Simulation summary

compound  symmetry  system  method  remark  result  experimental value
COS  R3m  -  r²SCAN and r²SCAN+rVV10  signs depend on the cell's orientation  Pockels coefficient (r51) 1.78 pm/V; Pockels coefficient (r13) -0.95 pm/V; Pockels coefficient (r22) -0.43 pm/V; Pockels coefficient (r33) 0.34 pm/V  -
BeCdSi2P4  I-4  electrons  HSE06 + SOC  -  Seebeck coefficient at 600 K (doping 1e+18 per cm³) -610 μV/K; Seebeck coefficient at 600 K (doping 1e+19 per cm³) -412 μV/K; Seebeck coefficient at 600 K (doping 1e+20 per cm³) -222 μV/K; Seebeck coefficient at 600 K (doping 1e+21 per cm³) -81 μV/K  -
Ca3Co7B2  R-3m  Ca 2p core level, reference: calcium, in space group 225  DFT (r2SCAN)  -  binding energy from the Fermi level 344.40 eV; binding energy shift -1.80 eV; initial state part of the shift -2.24 eV; screening part of the shift 0.44 eV  -
aragonite-type strontium carbonate  -  for T = 300 K  DFT (r2SCAN)  -  frequency below which heat is carried in 100 nm grains (50%) 80 cm-1; frequency below which heat is carried in 100 nm grains (90%) 183 cm-1  -
trigonal WMo2Se2S4  P3m1, trigonal  holes  r²SCAN + SOC  The undoped crystal's own electrons and holes change the coefficient by 10 μV/K or more up to 10¹⁹ per cm³ at 900 K, and the second set's often at heavier doping and lower temperature too. Those values hang on the gap, and on giving electrons and holes the same relaxation time. r2SCAN usually makes a gap too narrow. HSE06 gives these bands a gap of 1.08 eV  Seebeck coefficient at 900 K (doping 1e+18 per cm³) 118 μV/K; Seebeck coefficient at 900 K (doping 1e+19 per cm³) 451 μV/K; Seebeck coefficient at 900 K (doping 1e+20 per cm³) 282 μV/K; Seebeck coefficient at 900 K (doping 1e+21 per cm³) 120 μV/K  -
orthorhombic BiMg2VO6  Cmcm, orthorhombic  electrons  r²SCAN + SOC  -  Seebeck coefficient at 900 K (doping 1e+18 per cm³) -693 μV/K; Seebeck coefficient at 900 K (doping 1e+19 per cm³) -495 μV/K; Seebeck coefficient at 900 K (doping 1e+20 per cm³) -296 μV/K; Seebeck coefficient at 900 K (doping 1e+21 per cm³) -100 μV/K  -
hexagonal Ba5Nb3O3F20  P6_3/m, hexagonal  -  DFT (r2SCAN)  -  mean phonon frequency (Ba) 97 cm-1; mean phonon frequency (Nb) 276 cm-1; mean phonon frequency (O) 434 cm-1; mean phonon frequency (F) 279 cm-1  -
galena (PbS)  Fm-3m  -  r²SCAN+rVV10  -  energy above hull 0.0 meV/atom; cohesive energy 3.76 eV/atom; density 7.58 g/cm³; formation energy with spin-orbit coupling -0.551 eV/atom  cohesive energy = 574.2 kJ/mol (298 K), density = 7.58 g/cm³ (galena), formation enthalpy = -100.4 kJ/mol (298 K)